TaNCl3 adsorbed on the N-terminated (10-11) surface of ε-TaN by r²SCAN+rVV10//rev-vdW-DF2 (remark: the same calculation in rev-vdW-DF2 missed its lab check) -> ΔE_f [Ta(s), HCl(g), NH3(g), H2(g) reference] -7.67 eV
Ir(PF3)2 on the silicon-terminated IrSi(011) surface, Miller index referred to axes b < a < c by rev-vdW-DF2 (remark: this method missed its lab check) -> ΔE_f [Ir(s), HF(g), PH3(g), H2(g) reference] -5.64 eV
CCHCH2CHCCH2CH2CHO on the (111) surface of iridium by optB88-vdW//rev-vdW-DF2 (remark: the same calculation in rev-vdW-DF2 missed its lab check) -> formation energy referenced to gas-phase CH4, H2O and H2 6.66 eV
AlHF adsorbed on Al/Co-terminated CoAl(110) by optB88-vdW//rev-vdW-DF2 (remark: the same calculation in rev-vdW-DF2 missed its lab check) -> formation energy relative to Al(s) and HF(g) -3.43 eV
interstitial hydrogen close to the interface between Al2O3 and GaN(0001), 0.6 Å into the amorphous Al2O3 from interface 1, the Ga face, (0001), of GaN against Al2O3, bonded to 1 O at charge +1, bonded to 1 Al at charge -1, Fermi level at the VBM of GaN, against H2 molecules by HISS (remark: one site in one model; its depth differs with its charge; not checked against measurements) -> formation energy of the defect with charge q = +1 -2.62 eV, formation energy of the defect with charge q = -1 4.25 eV
interstitial N2 in low-density a-InGaZnO4 (5.24 g/cm³), site: beside a void, form at q = 0: N2 molecule, metal bonds: none on either N, E_C − E_F = 0 eV, reference: N2(g) by HSE06 (remark: a learned potential made the glass; not checked against measurements; without dispersion; one site in one model) -> formation energy at charge 0 0.43 eV
CoCp(CO) adsorbed on Co(0001) by RPBE//rev-vdW-DF2 (remark: the same calculation in rev-vdW-DF2 missed its lab check) -> ΔE_f [Co(s), CH4(g), H2O(g), H2(g) reference] 7.94 eV
RhCp(CO) adsorbed on Rh(111) by RPBE//rev-vdW-DF2 (remark: the same calculation in rev-vdW-DF2 missed its lab check) -> ΔE_f [Rh(s), CH4(g), H2O(g), H2(g) reference] 8.01 eV
SiCH3 on the (110) surface of molybdenum by rev-vdW-DF2 (remark: this method missed its lab check) -> formation energy referenced to gas-phase CH4, SiH4 and H2 -1.35 eV
CuH on the (111) surface of copper by rev-vdW-DF2 (remark: this method missed its lab check) -> formation energy relative to Cu(s) and H2(g) 0.84 eV
CH2N bound to the Si-terminated (210) face of TiSi (unit cell with b < c < a) by rev-vdW-DF2 (remark: this method missed its lab check) -> formation energy referenced to gas-phase CH4, NH3 and H2 0.64 eV
SiClI2 adspecies on the Si termination of tetragonal WSi2(112) by r²SCAN+rVV10//rev-vdW-DF2 (remark: the same calculation in rev-vdW-DF2 missed its lab check) -> ΔE_f [HCl(g)/SiH4(g)/HI(g)/H2(g) reference] -3.73 eV
interstitial H near the interface of amorphous HfO2 on amorphous In3GaZn2O8, 0.1 Å into the amorphous HfO2 from interface 2, bonded to 1 O at charge +1, bonded to 1 Hf + 1 In at charge -1, Fermi level at the VBM of amorphous In3GaZn2O8, against H2 molecules by HSE06 (remark: one site in one model; its depth differs with its charge; not checked against measurements) -> formation energy of the defect with charge q = -1 3.81 eV
chain-C6 adsorbed on Al-terminated γ-TiAl(110), chain-C6: a chain of bare carbon atoms by RPBE//rev-vdW-DF2 (remark: the same calculation in rev-vdW-DF2 missed its lab check) -> formation energy ΔE_f with respect to gaseous CH4 and H2 9.89 eV
amorphous indium gallium zinc oxide (In:Ga:Zn = 1:3:6 in atomic ratio) with interstitial hydrogen, site mean, E_F set to the CBM, μ = ½E(H2) by HSE06 (relaxed in HSE06) (remark: a learned potential made the glass; not checked against measurements) -> formation energy at charge +1 -0.44 eV, defect formation energy ΔE_f(q = -1) with q = -1 limited to hydride geometries 0.71 eV
F on O's site in amorphous In-Ga-Zn oxide (In:Ga:Zn = 3:2:1), at an O site originally bonded to Ga at 1.88 Å, Ga at 1.89 Å, In at 2.25 Å, In at 2.29 Å, Fermi level at the conduction band minimum, against ½F2 and ½O2 by HSE06 (relaxed in HSE06) (remark: a learned potential made the glass; not checked against measurements; one site in one model; includes a lasting rearrangement of the glass) -> formation energy at charge -1 0.75 eV
surface-bound CH3CCH3 on silicon-terminated C54-TiSi2(111) by rev-vdW-DF2 (remark: this method missed its lab check) -> formation energy ΔE_f with respect to gaseous CH4 and H2 2.28 eV
atomic Si adsorbed on Co/Si-terminated CoSi(100) precovered with 16.2 Si per nm², 1.17 nm² cell by RPBE//rev-vdW-DF2 (remark: the same calculation in rev-vdW-DF2 missed its lab check on clean surfaces; the surface itself rearranges; the layer rearranges into a lower form than its reference; the layer is metastable) -> formation energy ΔE_f with respect to gaseous SiH4 and H2 -0.37 eV, change in adsorption energy relative to the clean surface (positive = weaker binding) -0.32 eV
Ti(CH3CH(CH3)O)(NH) on the mixed N/Ti termination of TiN(100) by rev-vdW-DF2 (remark: this method missed its lab check) -> formation energy referenced to solid Ti and gas-phase CH4, H2O, NH3 and H2 -0.08 eV
AlF2 on the Al/Rh-terminated (110) surface of RhAl by r²SCAN+rVV10//rev-vdW-DF2 (remark: the same calculation in rev-vdW-DF2 missed its lab check) -> formation energy referenced to solid Al and gas-phase HF and H2 -4.56 eV
one added water molecule (whole or as two hydroxyls) in amorphous In-Zn oxide (In:Zn = 2:1), at a site beside a void where it rests at charge 0 as two hydroxyls, with O bonded to In at 2.20 Å, In at 2.31 Å, In at 2.40 Å, and O bonded to Zn at 2.02 Å, In at 2.26 Å, Fermi level at the conduction band minimum, against water vapour by HSE06 (relaxed in HSE06) (remark: a learned potential made the glass; not checked against measurements, and a related check on crystals missed; without dispersion; one site in one model) -> formation energy at charge 0 -1.22 eV
N_O in amorphous In-Ga-Zn-O (In:Ga:Zn = 2:3:1), O site originally coordinated by Ga (1.98 Å) and three In (2.14, 2.20, 2.28 Å), E_F at the CBM, referenced to ½N2 and ½O2 by r²SCAN (remark: a learned potential made the glass; not checked against measurements, and a related check on crystals missed; one site in one model) -> formation energy at charge +1 5.13 eV, formation energy at charge -1 3.80 eV
surface-bound CN on aluminum-terminated RuAl(100) by optB88-vdW//rev-vdW-DF2 (remark: the same calculation in rev-vdW-DF2 missed its lab check) -> formation energy referenced to gas-phase CH4, NH3 and H2 1.82 eV
N on O's site in amorphous In-Ga-Zn oxide (In:Ga:Zn = 1:2:1), at an O site originally bonded to Ga at 1.88 Å, Ga at 1.93 Å, Ga at 1.98 Å, Fermi level at the conduction band minimum, against ½N2 and ½O2 by r²SCAN (remark: a learned potential made the glass; not checked against measurements, and a related check on crystals missed; a single hole may be bound too weakly; one site in one model) -> formation energy at charge 0 4.60 eV